Computed values

| Formula | Symmetry | System | Functional | Remark | Barrier to splitting gaseous H2 in r2SCAN [eV] | Transition-state energy for splitting H2 in r2SCAN [eV] |
|---|---|---|---|---|---|---|
| AlFe₂Ge₂Os | I4mm, tetragonal | (001) surface | DFT-r2SCAN | on the first side of (001), nearest to Ge | 0.16 | 0.16 |
| BiCSc₂ | R3̄m, rhombohedral | (0001) surface | DFT-r2SCAN | on the Sc side of (0001), nearest to Sc | 0.14 | 0.14 |